{"compound": "Sn3PbTe4", "space_group": "Pm-3m, cubic", "system": "at 1.5 GPa", "method": "DFT-LDA", "volume [Å3/atom]": 30}
{"compound": "Hf3Sn", "space_group": "Pm-3m, cubic", "method": "MVS", "reflectance at 589 nm [%]": 56.50, "refractive index at 589 nm": 1.978, "589 nm extinction coefficient": 3.053, "refractive index at 193 nm": 2.240, "193 nm extinction coefficient": 2.105}
{"compound": "C18H10Cl2As2", "space_group": "P21/c, monoclinic", "method": "vdW-DF3-opt2", "remark": "doubtful: it includes the strain energy of another functional's geometry", "formation energy per atom [eV atom⁻¹]": 0.1}
{"compound": "Pt2AuSn4", "space_group": "R-3m, rhombohedral", "system": "+2% biaxial strain in the (0001) plane", "method": "DFT (r2SCAN)", "ε⊥ (normal to the (0001) plane) [%]": -1.230}
{"compound": "ZnLa5S8", "space_group": "I-4", "method": "r2SCAN+SOC", "volume [Å3/atom]": 24}
{"compound": "A-type Dy2O3", "method": "hybrid DFT (HSE06)", "total magnetic moment per atom [μB/atom]": 2.0}
{"compound": "Ga5AlN3P3", "space_group": "P3m1, trigonal", "method": "DFT (r2SCAN)", "volume [Å3/atom]": 15}
{"compound": "Sr2BiI", "space_group": "Imma, orthorhombic", "method": "HISS", "calculated electronic band gap [eV]": 1.0}